DFT results

* NbB4 [P63/mmc]: DFT-PBEsol B0 258 GPa
* Ta3Pt4Cu [Pmmm]: HISS θD^el 317.4 K